MS2 run on ordered AgAl0.5Ga0.5Te2 (I-4) finished: average electron effective mass = 0.10 mₑ
PBEsol run on GdFe2Ge2 (I4/mmm) finished: formation enthalpy = -0.54 eV per atom
PBE run on HfO2 (Pca21) finished: cell parameter a = 5.268 Å, b lattice parameter = 5.048 Å, cell parameter along the c axis = 5.079 Å, crystal density = 10.35 g/cc, avg. NN distance rNN = 2.068 Å, shortest Hf–X distance (X any atom) = 2.039 Å [experimental value: HfO2 (phase not stated): density 10.2 g/cm³]
PBE run on Hf2S (P63/mmc), at 8 GPa (remark: doubtful: the average over energy may be far from the value at the Fermi level itself, and can even change the other way) finished: electronic density of states near the Fermi level (within about 0.2 eV) = 0.398 states/eV per atom
PBEsol run on InGa2AsSb2 (I-4m2) finished: crystal density = 5.572 g/cc, avg. NN distance rNN = 2.607 Å, cell parameter a = 4.309 Å, cell parameter along the c axis = 18.38 Å, mean distance between the arsenic site and the 4 closest atoms = 2.533 Å
PBE run on CsRbFCl (P4mm), +1.5% uniaxial strain along [110], other dimensions held finished: average high-frequency dielectric constant = 2.164, directionally averaged long-wavelength refractive index = 1.471
PBEsol run on ordered AlTa0.5Nb0.5O4 (Pnc2) finished: formation enthalpy = -2.98 eV per atom
PBEsol run on LaYAl2O6 (I-42m), -0.8% uniaxial strain along [100] finished: hole effective mass mh* harmonically averaged over directions = 1.039 mₑ, energy relative to the unstrained structure = 0.647 meV atom⁻¹, σ (uniaxial, tension positive) = -2.508 GPa
r2SCAN run on Ag2CuGa (P4/mmm), at 16 GPa finished: calculated band gap Eg = 0.00 eV
PBE run on LaYNb2O8 (C2) (remark: doubtful) finished: hole effective mass mh* harmonically averaged over directions = 1.778 mₑ
r2SCAN run on Na4HgSb2 (R-3m) finished: average volume per atom = 33.7 Å³ per atom
PBE run on GeSb2S4 (I-4m2) (remark: doubtful: it includes the strain energy of another functional's geometry) finished: formation enthalpy = -0.09 eV per atom